Computed values

Hg1 Sr1 (No. 221) by PBE+D3 → elastic constant C44 20.28 GPa, Poisson's ratio (Hill average) 0.261, longitudinal speed of sound in a polycrystal 2.650 km/s, transverse speed of sound in a polycrystal 1.506 km/s, elastic Debye temperature 158.8 K
Mg3 O4 Zn1 (No. 221) by LAK → volume 9.5 Å³/atom